With r²SCAN+rVV10, we obtain for BaSr3Cl8 [I4/mmm] a mean atomic volume of 29 Å^3/atom.

With r²SCAN+rVV10, we obtain for C12H9ClN2O [P-1] a mean atomic volume of 10 Å^3/atom.

With r²SCAN+rVV10, we obtain for Ho1 Li1 Se3 Sr1 [C2/m] a mean atomic volume of 25 Å^3/atom.

With r2SCAN, we obtain for Ca1 K2 O4 Rh1 [P2/m] a mean atomic volume of 14 Å^3/atom.

Calculations on O4 Pd1 Rh1 [P21/c] with r2SCAN yield a mean atomic volume of 10 Å^3/atom.

With r²SCAN+rVV10, we obtain for Br6 In2 Na1 Pb1 [R3] a mean atomic volume of 34 Å^3/atom.

Calculations on Li3Y3USe8 [R-3m] with r²SCAN+rVV10 yield a mean atomic volume of 25 Å^3/atom.

With r2SCAN, we obtain for Mo4 Na4 O16 Th1 [I41/a] a mean atomic volume of 15 Å^3/atom.

With r2SCAN, we obtain for Ir1 Mn4 W1 [F-43m] a mean atomic volume of 13 Å^3/atom.

Calculations on C11H15BINO4 [P21] with r²SCAN+rVV10 yield a mean atomic volume of 10 Å^3/atom.

With r²SCAN+U, we obtain for Co2 Fe3 O24 P6 Te1 [P1] a mean atomic volume of 12 Å^3/atom.

With r2SCAN, we obtain for As2 Pd2 Sr1 [P4/nmm] a mean atomic volume of 20 Å^3/atom.

With r2SCAN, we obtain for H1 La1 Sn1 [Cmcm] a mean atomic volume of 21 Å^3/atom.

Calculations on C3 Cr2 V4 Zn3 [C2/c] with r2SCAN yield a mean atomic volume of 12 Å^3/atom.

Calculations on Au2 Ca6 N1 S1 [P21/c] with r²SCAN+rVV10 yield a mean atomic volume of 25 Å^3/atom.

With r2SCAN, we obtain for Al2 Pd1 Pt8 [C2/m] a mean atomic volume of 15 Å^3/atom.